formula	system	functional	remark	result
solid Al2(C12H22N2Si2)(Me)4 (C12H22N2Si2 has SMILES C[Si](C)(C)[N-]c1ccccc1[N-][Si](C)(C)C)	molecular crystal, space group P2/c, 2 formula units per primitive cell	r2SCAN+rVV10//rev-vdW-DF2	the same calculation in rev-vdW-DF2 missed its lab check on differences between like compounds	static sublimation energy (no vibrations) 123.0 kJ/mol; sublimation enthalpy at 298 K (estimated as the static energy minus 2RT) 118.0 kJ/mol
solid Y(C5HMe4)3 (C5HMe4 has SMILES Cc1c(C)c(C)[cH-]c1C)	molecular solid, R-3, 2 f.u. per primitive cell	r2SCAN-D4//rev-vdW-DF2	the same calculation in rev-vdW-DF2 missed its lab check on differences between like compounds	static sublimation energy (no vibrations) 133.2 kJ/mol; sublimation enthalpy at 298 K 128.9 kJ/mol; D4 dispersion part of the static sublimation energy 90.7 kJ/mol